Computed values

| formula | symmetry | functional | energy of formation [eV per atom] |
|---|---|---|---|
| orthorhombic CoTiV2 | #71 | r2SCAN | -0.13 |
| triclinic C12H8AgN3O3S | #2 | r²SCAN+rVV10 | -0.04 |